Computed values

When the band of the bend of CH bonded to two C (mixed with the skeletal bend at C bonded to two C and Si; the 7th highest in wavenumber of 8 such; one mode per cell) at the reacting site after the step O-H* + SiPh(OMe)3 → O-SiPh(OMe)2* + MeOH on SiO2(101) (α-cristobalite, 4.9 single silanols/nm²) (1.6 nm² surface cell) is calculated with rev-vdW-DF2 (remark: not checked against measurements; the product may have lower forms), the IR intensity per cell with the field normal to the surface is 1.5 km/mol.
When the reaction Si2H6* → 2 SiH3* on Co/Si-terminated CoSi(100) precovered with 3.2 Me-amd per nm² (1.56 nm² cell, Me-amd: N,N'-dimethylacetamidinate) is calculated with rev-vdW-DF2 (remark: not checked against measurements; it may split as it lands; the layer has a lower arrangement that the search missed), the ΔE_rxn (species adsorbed separately) is -0.71 eV.
We ran rev-vdW-DF2 on the reaction Ni(tmeda)Cl* + AlH3Cl* → NiH(tmeda)Cl* + AlH2Cl* on Al-terminated NiAl(100) (tmeda: tetramethylethylenediamine) (remark: this method missed its lab check) and found that its activation energy relative to the separately adsorbed reactants is 0.11 eV.
We ran r2SCAN meta-GGA on an O atom (bonded to 2 Ga; 3.75 Å from the defect) at an O vacancy (charge 0; the missing O was bonded to 2 Ga and 1 Zn; nearest metals Ga at 1.4 Å, Ga at 1.7 Å, Zn at 2.3 Å, Ga at 3.1 Å and Ga at 3.1 Å) in amorphous oxide of Ga and Zn in the atomic ratio 2:1 (remark: such values missed their lab check; a learned potential made the glass) and found that its C_Q (e²qQ/h) of ¹⁷O is -5.58 MHz and its asymmetry parameter η of the electric field gradient tensor is 0.67.
We ran LAK on r2SCAN geometries on an In atom (bonded to 6 O; 2.61 Å from the defect) at two interstitial H from a split H2 (charge 0; as one H on metal and a hydroxyl; the metals nearest to either H are Zn at 1.7 Å, Zn at 2.0 Å, In at 2.5 Å, In at 2.6 Å and In at 2.6 Å) in amorphous multicomponent oxide with In, Ga and Zn cations in a mole ratio of 5:1:3 (remark: such values missed their lab check, which had only other elements; a learned potential made the glass; the sign means little, as η is near 1) and found that its quadrupole coupling constant C_Q of ¹¹⁵In is 159 MHz.
We ran transition-state theory with Eckart tunneling on ωB97M-V//ωB97X-D3(BJ) on RhH(CO)3 + H2S → RhH2(SH)(CO)3 (gas phase, oxidative addition) (remark: this method missed its lab check on rates; may be far slower at low pressure) and found that its log₁₀ reaction probability per collision (100 °C, high-pressure limit) is -9.5, its log₁₀ reaction probability per collision (200 °C, high-pressure limit) is -8.4, its log₁₀ reaction probability per collision (300 °C, high-pressure limit) is -7.7 and its log₁₀ reaction probability per collision (400 °C, high-pressure limit) is -7.1.
When the V_Zr–B complex in ZrC [#225] (B (4 C neighbours), off-lattice host C, energy incl. vacancy formation, B delivered from B2H6 with H2 released, μ_Zr = pure Zr) is calculated with r2SCAN meta-GGA (remark: not checked against measurements), the dissolution energy neglecting zero-point vibrations is 6.72 eV and the ZPE-corrected solution energy is 6.37 eV.
When the ligand transfer F* + Si(CH3)4 → CH3* + SiF(CH3)3, which hands CH3 to a top Ga atom (originally bonded to 5 F) on amorphous GaF3 model (1.39 nm² supercell) is calculated with rev-vdW-DF2//r2SCAN+rVV10 (remark: not checked against measurements; one site of one small amorphous model; the product has a lower form), the overall reaction energy, separated reactants to separated products is 0.17 eV and the desorption energy (E_des) of the gas-phase product is 1.08 eV.
We ran HSE06 hybrid DFT on N substituting for O near the interface of Al2O3 on GaN(0001) (interface 1: amorphous Al2O3 on the (0001) Ga-terminated face of GaN, site 1.1 Å into the Al2O3, bonded to 2 Al + 1 Ga) (remark: one site in one model) and found that its total spin magnetisation in charge state +5 is 0.00 μB, its d(N–O), shortest bond of the N atom, q = +5 is 1.106 Å and its intrinsic atomic orbital (IAO) partial charge of N in charge state +5 is 0.39 e.
We ran r2SCAN meta-GGA on diffusion of the interstitial N along the coincidence interface of tetragonal MoSi2(110) with N-terminated wurtzite AlN(000-1) (lattices matched 4:9 by surface cells, in-plane rotation 0.1°, AlN lattice strained to fit by -2.8% and -3.1%) (remark: this method missed its lab check; an idealized interface) and found that its segregation energy relative to the same defect in bulk MoSi2 (negative = favourable) is -3.89 eV.
When K migration by the vacancy mechanism in NbAl3 [I4/mmm] (on Al's site, paired with a vacancy of Al) is calculated with r2SCAN meta-GGA, the QTAIM charge of K in the ground-state configuration is 0.48 e, the magnetic moment of the potassium atom in the minimum-energy configuration is 0 μB, the ground-state relaxation volume is 8.4 Å³, the d_min(K-Nb) in the lowest-energy configuration is 2.62 Å and the d_min(K-Al) in the lowest-energy configuration is 2.85 Å.
We ran HISS on In on Al's site near the interface of amorphous Al2O3 on amorphous In3GaZn2O8 (0.3 Å into the amorphous Al2O3 from interface 1, at a site bonded to 4 O) (remark: one site in one model; shallow levels aren't counted; a charge may be bound only by the small cell) and found that its lowest-formation-energy charge state with the Fermi level at the valence band edge of amorphous In3GaZn2O8 is 1 e and its thermodynamically stable charge state for EF at the a-In3GaZn2O8 CBM is 0.00 e.
When the gas-phase ligand exchange Ti(CH3)Cl3 + Al(N(CH3)2)3 → Ti(N(CH3)2)Cl3 + Al(N(CH3)2)2(CH3) is calculated with ωB97X-D3(BJ), the r(Ti–N) for the bond formed in the first product is 1.81 Å, the MBO(Ti–N) for the new bond in the first product is 1.24, the Hirshfeld partial charge on the Ti atom of the first product is 0.43 e, the interatomic distance R(Al-C) of the newly created bond in the second product is 1.95 Å, the Al–C Mayer bond order in the second product (new bond) is 1.10 and the partial atomic charge of aluminum in the second product (Hirshfeld method) is 0.57 e.
We ran r2SCAN meta-GGA on indium impurity at the (20-21)[1-210] symmetric tilt boundary in hexagonal close-packed ruthenium (solute on the Ru site 2.2 Å away from the interface plane, boundary area of 0.72 nm² per solute atom) (remark: this method missed its lab check) and found that its ΔE_seg (bulk Ru substitutional reference, negative = exothermic segregation) is -0.25 eV.
We ran r2SCAN meta-GGA on an O atom (bonded to 3 Ga; 3.68 Å from the defect) at interstitial H (charge +1; as a hydroxyl; nearest metals Ga at 2.5 Å, Ga at 2.5 Å, Ga at 2.7 Å, Ga at 2.9 Å and Ga at 3.1 Å) in Ga2O3 with an amorphous structure (remark: such values missed their lab check; a learned potential made the glass) and found that its C_Q (e²qQ/h) of ¹⁷O is 4.70 MHz and its asymmetry parameter η of the electric field gradient tensor is 0.73.
When the etch step (*N)2(*NH)Si(OH) + HF(g) + NH3(g) → (*N)2(*NH)SiF + H2O(g) + NH3(g) (HF replacing OH, with NH3 as the proton's relay) on β-phase Si3N4 (0001) surface functionalized with OH at 6.0 groups/nm² and NH at 6.0 groups/nm² (cell area 1.50 nm²) is calculated with rev-vdW-DF2//r2SCAN+rVV10 (remark: r2SCAN+rVV10 missed its lab check on barriers; a higher saddle may lie on the way; a lower path may exist; a proton is already shared or passed in the adsorbed state; the saddle covers only a later part of the step; the surface is metastable, as it has a lower form), the barrier height ΔE‡ above the adsorbed pre-reaction complex is 1.43 eV.
We ran HSE06 on r2SCAN geometries on an In atom (bonded to 6 O; 3.02 Å from the defect) at an O vacancy holding one H (charge -1; as H on metal; the missing O was bonded to 3 In and 1 Ga; nearest metals Ga at 1.5 Å, In at 2.4 Å, In at 2.4 Å, In at 2.5 Å and Ga at 3.6 Å) in amorphous oxide of In and Ga in the atomic ratio 1:1 (remark: such values missed their lab check, which had only other elements; a learned potential made the glass; it may ionize in a larger cell; metals trap two of the electrons, and in HSE06 such forms are almost never as stable as charge +1) and found that its quadrupole coupling constant C_Q of ¹¹⁵In is 215 MHz.
When initially clean Ag(111) after adsorption of 20.8 H atoms per nm² (0.86 nm² supercell) is calculated with r2SCAN+rVV10 (remark: a rebuilt layer, which a real surface needn't reach; from a provisional projection), the ⟨ICOHP⟩ of H–Ag bonds, added H bound to 3 Ag is -1.30 eV and the ICOBI bond index of the H–Ag bonds, averaged over added H with Ag coordination number 3 is 0.19.
When the reaction Ga* + F* + H2(g) → GaH* + HF(g) at a top Ga atom (originally bonded to 3 N and 3 F) on GaN(0001):F (3 F per 4 top Ga) (1.40 nm² supercell) is calculated with RPBE//r2SCAN+rVV10 (remark: not checked against measurements; the polar slab has an unscreened field), the ligand-uptake reaction energy is 0.62 eV.
When an O atom (bonded to 3 In; 2.33 Å from the defect) at an O vacancy (charge +2; the missing O was bonded to 3 In and 1 Ga; nearest metals In at 2.4 Å, Ga at 2.5 Å, In at 2.5 Å, In at 2.6 Å and Ga at 3.3 Å) in amorphous In-Ga oxide (In:Ga = 2:1) is calculated with LAK on r2SCAN geometries (remark: such values missed their lab check; a learned potential made the glass; includes a lasting rearrangement of the glass), the C_Q (e²qQ/h) of ¹⁷O is 6.36 MHz.
When gaseous Rh(N(CH3)2)F5 is calculated with r2SCAN-D4//ωB97X-D3(BJ) (remark: spin-contaminated), the energy of the quartet relative to the doublet is 23.0 kJ/mol.
When the (Ga_Al + Si_Al) complex in theta-Al2O3 (charge +1, C1 symmetry, atom: the defect's Si, with 4 O as neighbours) is calculated with RPBE at r2SCAN's lattice, the highest single-atom vibrational wavenumber with all other atoms frozen is 666 cm^-1.
We ran r2SCAN ΔSCF on HSE06 geometries on a Ga atom (bonded to 3 N at 1.87 to 1.88 Å and 1 H at 1.93 Å; bonded to the added H; 3.3 Å into the GaN from the interface at the N face (000-1) of GaN) at interstitial H (charge +1; 5.2 Å into the GaN from the interface at the N face (000-1) of GaN) in a stack of polar-oriented GaN with Si3N4 overlayers (remark: atoms' shifts narrowly missed their lab check; one small model of the interface) and found that its ΔBE(Ga 2p) vs. the interior average of defect-free GaN is 1.37 eV.
When an intermediate of the gas-phase ligand exchange Co(tmeda)Cl2 + AlH(CH3)2 → CoH(tmeda)Cl + Al(CH3)2Cl (quartet, with both the old and the new bonds; tmeda: tetramethylethylenediamine) is calculated with r2SCAN-D4//ωB97X-D3(BJ) (remark: not checked against measurements), the enthalpy relative to the separated reactants at 298 K is -123.2 kJ mol⁻¹.
When an O atom (bonded to 1 In and 3 Zn; 3.35 Å from the defect) (the lower in coupling of 2 such) at an O vacancy holding one H (charge -1; as H on metal; the missing O was bonded to 1 In and 3 Zn; nearest metals Zn at 1.5 Å, Zn at 1.9 Å, In at 2.2 Å, Zn at 2.7 Å and Zn at 2.9 Å) in amorphous oxide of In and Zn in the atomic ratio 1:3 is calculated with r2SCAN meta-GGA (remark: such values missed their lab check; a learned potential made the glass; it may ionize in a larger cell; metals trap two of the electrons, and in HSE06 such forms are almost never as stable as charge +1), the C_Q (e²qQ/h) of ¹⁷O is -2.83 MHz and the asymmetry parameter η of the electric field gradient tensor is 0.75.
When vacancy-mediated Li diffusion in Ni2Si [#62] (Ni-substitutional, in a pair with V_Ni, axes chosen so that c > a > b, rich limits at Δμi = 0 or zero vacancy formation energy, whichever is reached first, without other compounds) is calculated with r2SCAN meta-GGA (remark: this method missed its lab check; diffusion in real samples may be far faster), the Q with thermal equilibrium vacancies (Ni-rich limit) is 2.44 eV and the Q with thermal equilibrium vacancies (Si-rich limit) is 1.65 eV.
When S-substitutional Sb in freestanding ML 1T-PtS2 is calculated with dielectric-dependent range-separated hybrid r2SCAN (remark: such values missed their lab check), the E(+1/0) - E_VBM is 0.63 eV, the E_CBM - E(+1/0) is 2.53 eV, the vacuum-referenced (+1/0) charge transition level is -6.64 eV, the E(0/−1) - E_VBM is 1.51 eV, the E_CBM - E(0/−1) is 1.65 eV and the vacuum-referenced (0/-1) charge transition level is -5.75 eV.
We ran PBEsol on rescaled r2SCAN geometries on a freestanding 2.15-nm-diameter nanowire oriented along the [111] direction of ScAl3 [#221] (151 atoms/cell, cell formula Al113Sc38) and found that its g(EF), electronic density of states per atom at the Fermi level is 0.455 states/(eV atom).
When gaseous TiMeCl (name: chloro(methyl)titanium) is calculated with binary-encounter-Bethe (BEB) theory on G0W0 levels//ωB97X-D3(BJ) (remark: not checked against measurements), the total electron-impact ionization cross section at 50 eV is 11.1 Å², the total electron-impact ionization cross section at 70 eV is 11.5 Å², the total electron-impact ionization cross section at 100 eV is 11.0 Å², the total electron-impact ionization cross section at 200 eV is 8.63 Å², the total electron-impact ionization cross section at 500 eV is 5.03 Å² and the total electron-impact ionization cross section at 1000 eV is 3.04 Å².
We ran r2SCAN on HSE06 geometries on the (Li_Zn + Na_Zn) complex in zincite (ZnO) (charge -1, spin 1/2, about C1 symmetry, nucleus: Zn with 4 O at 1.95 to 1.99 Å, 4.7 Å from the atom with the most spin) (remark: the isotropic part lacks core polarization) and found that its a_iso(⁶⁷Zn) is -5.67 MHz and its b(⁶⁷Zn) (hyperfine convention A∥ = a + 2b) is 1.41 MHz.
When an O atom (bonded to 1 Ga and 2 Zn; 3.58 Å from the defect) at interstitial H (charge -1; as H on metal; nearest metals Ga at 1.7 Å, Zn at 1.7 Å, Zn at 2.7 Å, Ga at 3.3 Å and Ga at 3.3 Å) in InGaZnO4 with an amorphous structure is calculated with HSE06 on r2SCAN geometries (remark: such values missed their lab check; a learned potential made the glass; usually not the lowest form at this charge; includes a lasting rearrangement of the glass), the C_Q (e²qQ/h) of ¹⁷O is 5.67 MHz.
We ran r2SCAN+rVV10 on layered hexagonal (held flat) AlN with Mg on 25% of the cation sites and Zr on 25% of the cation sites, with the dopants filling whole columns along c (stress-free, Al24Mg12Zr12N48 cell) and found that its V per cation is 23.00 Å³ and its ratio of lattice constants c/a is 1.284.